Simulation summary

When interstitial H near the interface of nitrided SiO2 on Si(110) (distance to interface 1 = 0.5 Å, in a-SiO<sub>2</sub>, CN(N) = 1 at q = +1, CN(Si) = 1 at q = -1) is calculated with HISS (remark: one site in one model; one charge is only metastable; the same calculation in HSE06 missed its lab check), the trap energy E<sub>T</sub> − E<sub>V</sub> for the +1/-1 transition, referenced to the Si valence band is 1.55 eV.